{"formula": "NaCl-type MgSe", "xc": "RS-DDH", "calculated energy gap [eV]": 2.78, "measured": "MgSe (zinc blende, F-43m): band gap 4.05 eV (300 K)"}
{"formula": "ordered In0.4Al0.6P0.8Sb0.2", "sg": "#160", "case": "+2% (11-20) biaxial strain", "xc": "DFT-HSE06", "calculated energy gap [eV]": 0.92}